DFT results

Calculations on a defect pair of a Hf dopant on a Zr site and a Ti dopant on a Zr site in monoclinic O2Zr (charge -2, spin 1, about C1 symmetry, nucleus: Zr with 7 O at 1.98 to 2.32 Å, 3.93 Å from the atom with the most spin) with HSE (remark: hardly checked against measurements for such a metal; the isotropic part lacks core polarization) yield a ⁹¹Zr dipolar hyperfine term T (A∥ = a_iso + 2T) of 0.36 MHz.